α-cristobalite SiO$_{2}$(101) with 4.9 Q³ silanols/nm², Si atom (in C2H8NOSi; bonded to H, O and N, and to O of the surface) of the adsorbed product of the step O-SiH(NMe2)2* + H2O → O-SiH(NMe2)(OH)* + HNMe2 (earlier: SiH(NMe2)3 binds at O-H and loses NMe2 as HNMe2), surface concentration Γ = 0.61 nm⁻² by PBEsol ΔSCF on r2SCAN+rVV10 geometries (remark: its lab check passed, but had no case like this; the product may have lower forms) => Si 2p3/2 BE (vs. E$_{vac}$ of the adsorbate-free surface, one-point calibration to experiment) 107.42 eV, ΔE$_{B}$(Si 2p3/2) relative to the substrate line -0.98 eV
amorphous InGaZnO4 (cooled at 270 K/ps), O atom (bonded to 1 In and 2 Ga; 3.97 Å from the defect) at interstitial H (charge -1; as H on metal; nearest metals In at 1.8 Å, Zn at 2.1 Å, In at 2.8 Å, Ga at 3.1 Å and Zn at 3.3 Å) by r2SCAN (remark: not checked against measurements; a learned potential made the glass; usually not the lowest form at this charge; includes a lasting rearrangement of the glass; without the cell's charged background, about 0.2 eV higher per unit of positive charge; with the core hole its sign may differ) => initial-state O 1s core-level shift (CLS) from the mean O binding energy in the defect-free film -0.03 eV, defect-induced initial-state shift in the O 1s binding energy of the same atom -0.01 eV
a-HfO$_{2}$ slab with 6.7 surface OH per nm², reaction O-H* + Hf(MeCp)2Me(OMe) → O-Hf(MeCp)2Me* + MeOH (Hf(MeCp)2Me(OMe) = methoxo(methyl)bis(methylcyclopentadienyl)hafnium) at a full inhibitor layer of (dimethylamino)trimethylsilane (bound by SiMe3(NMe2) + H* → SiC3H9* + C2H7N; 2.5 per nm²), surface cell area 1.19 nm² by HSE06-D3(BJ)//r2SCAN+rVV10 (remark: not checked against measurements; a surface atom is drawn up, over an unknown barrier; an unconfirmed saddle; one patch of a glass that a learned potential made) => transition-state energy referenced to the reactants at infinite separation 1.43 eV, E$_{TS}$ − E$_{IS}$, with the adsorbed state as initial state (IS) 2.36 eV, inhibitor-induced shift in transition-state energy (inhibited minus uninhibited surface, each at its best site) 2.27 eV
Ru [P63/mmc], cleavage through a sheet of S on Ru sites in the (0001) plane, 3.95 S per nm² or 1 per 4 primitive cells of the plane, neutral cell, cut between atomic planes 2.13 Å apart, with S on the relaxed surface after cleaving by r2SCAN => electron work function (of the face with S) 4.55 eV
ruthenium aluminide [Pm$\bar{3}$m], bound P–vacancy pair, with the vacancy on the Al site, by RPBE on rescaled r2SCAN geometries (remark: not checked against measurements; the lone vacancy reconstructs, with one Ru atom moved from its own site to a site of Al) => common logarithm of the vacancy content per matrix atom that puts half of the P in P–vacancy complexes at 100 °C -85.3, common logarithm of the vacancy content per matrix atom that puts half of the P in P–vacancy complexes at 400 °C -47.2, common logarithm of the vacancy content per matrix atom that puts half of the P in P–vacancy complexes at 800 °C -29.6
silicon [Fd$\bar{3}$m], carbon at a substitutional silicon site at the extrinsic stacking fault on the (111) plane, charge state 0 by r2SCAN (VASP) => relaxation volume far from the fault -24.7 Å3